Simulation summary

- ReCaKH9 in Pnma: HSE06 calculated band gap with SOC 0.00 eV